Sc2Co12B7 [P-6] by r2SCAN meta-GGA → n(Sc 3d) per atom summed over filled states 1.9, Sc 3d-band center vs. E_F (occupied states) -2.72 eV, n(Co 3d) per atom summed over filled states 7.8, Co 3d-band center vs. E_F (occupied states) -2.09 eV, n(B 2p) per atom summed over filled states 2.7, B 2p-band center vs. E_F (occupied states) -4.06 eV
Zr2FeP [P21/m] by r2SCAN meta-GGA → n(Zr 4d) per atom summed over filled states 3.2, Zr 4d-band center vs. E_F (occupied states) -2.06 eV, n(Fe 3d) per atom summed over filled states 6.8, Fe 3d-band center vs. E_F (occupied states) -2.33 eV, n(P 3p) per atom summed over filled states 3.8, P 3p-band center vs. E_F (occupied states) -4.31 eV